Computed values

Within transition-state theory on optB88-vdW//r2SCAN+rVV10, tris(tert-butoxy)(hydroxy)silane adsorbed on methylated amorphous SiO$_2$ with 2.8 Si-CH$_3$/nm² and 1.4 OH/nm² (model of SiOCH) (1.45 nm² cell) (remark: not checked against measurements; one patch of a glass that a learned potential made; the slab may have a lower form) is found to have an E$_a$(molecular desorption, 250 °C) in the Arrhenius rate law of 1.27 eV, a base-10 logarithm of the rate constant for desorption of the intact molecule in s⁻¹ at 150 °C of 4.8, a base-10 logarithm of the rate constant for desorption of the intact molecule in s⁻¹ at 250 °C of 7.7, a base-10 logarithm of the rate constant for desorption of the intact molecule in s⁻¹ at 350 °C of 9.7 and a base-10 logarithm of the rate constant for desorption of the intact molecule in s⁻¹ at 450 °C of 11.1.